{"compound": "Mg4SSeTe2", "space_group": "Pm", "system": "at 1.5 GPa", "method": "PBE+D3+SOC", "me* [mₑ]": 0.21}
{"compound": "hexagonal Sn₃Ge₃N₈", "space_group": "P6̄, No. 174", "system": "+1% uniaxial deformation along [11̄00]", "method": "DFT-PBEsol", "remark": "doubtful: the differences between the cells may be largely numerical noise or rounding", "me* [mₑ]": 0.16}
{"compound": "trigonal LaBiSc₂O₆", "space_group": "P3m1, No. 156", "method": "DFT-PBEsol", "me* [mₑ]": 0.60}
{"compound": "ZnSiN2", "space_group": "R3m", "method": "DFT-r2SCAN", "me* [mₑ]": 0.25}
{"compound": "NiHfO3", "space_group": "R3c", "system": "on the lattice of NiTiO3", "method": "mBJ", "remark": "doubtful", "me* [mₑ]": 5.90}
{"compound": "hexagonal KLiSe₂", "space_group": "P6₃/mmc, No. 194", "method": "DFT-PBEsol", "me* [mₑ]": 0.51}
{"compound": "tetragonal MgPbO₂", "space_group": "P4mm, No. 99", "method": "PBE+D3(BJ)", "me* [mₑ]": 0.55}
{"compound": "rhombohedral InAlZnO₄", "space_group": "R3m, No. 160", "method": "DFT (LDA)", "me* [mₑ]": 0.25}
{"compound": "trigonal K₂PtC₂", "space_group": "P3̄m1, No. 164", "system": "(0001) in-plane biaxial strain of -2%", "method": "GLLB-SC", "remark": "doubtful: the differences between the cells may be largely numerical noise or rounding", "me* [mₑ]": 0.36}
{"compound": "PbWS4", "space_group": "I41/a", "method": "DFT-PBE", "me* [mₑ]": 1.86}
{"compound": "θ-Al₂O₃", "method": "GLLB-SC", "me* [mₑ]": 0.42}
{"compound": "monoclinic Y₂MgZrO₆", "space_group": "P2₁/c, No. 14", "system": "in the unit cell of Y₂CdZrO₆", "method": "DFT-PBEsol", "me* [mₑ]": 0.99}
{"compound": "tetragonal PbGeO₂", "space_group": "P4/nmm, No. 129", "method": "DFT (LDA)", "me* [mₑ]": 0.36}
{"compound": "trigonal MgZn₂Se₃", "space_group": "P3m1, No. 156", "method": "r2SCAN+D3(BJ)", "me* [mₑ]": 0.15}
{"compound": "rhombohedral Sr₂HgB₂O₆", "space_group": "R3̄m, No. 166", "system": "(0001) in-plane biaxial strain of -1%", "method": "DFT-PBEsol", "me* [mₑ]": 0.38}
{"compound": "Li2NbBiO6", "space_group": "R3", "method": "DFT (LDA)", "me* [mₑ]": 0.63}
{"compound": "monoclinic Hf₂SiN₄", "space_group": "Pm, No. 6", "method": "DFT (LDA)", "remark": "doubtful", "me* [mₑ]": 1.05}
{"compound": "trigonal Li₂SnO₂", "space_group": "P3̄m1, No. 164", "method": "mBJ", "me* [mₑ]": 0.60}
{"compound": "monoclinic GaAlAsSb", "space_group": "Pm, No. 6", "method": "LAK", "me* [mₑ]": 0.10}
{"compound": "H2ZrTeO6", "space_group": "R-3", "system": "at 16 GPa", "method": "DFT-PBE", "me* [mₑ]": 1.05}
{"compound": "chalcopyrite MgSnAs₂", "method": "DFT-PBE", "me* [mₑ]": 0.06}
{"compound": "rhombohedral PbCdS₂", "space_group": "R3̄m, No. 166", "method": "DFT (LDA)", "me* [mₑ]": 0.22}
{"compound": "Sb4SeTe5", "space_group": "Cm", "method": "r2SCAN+D3(BJ)", "me* [mₑ]": 0.13}
{"compound": "trigonal Pd₃P₂S₈", "space_group": "P3̄m1, No. 164", "method": "DFT-r2SCAN", "me* [mₑ]": 1.13}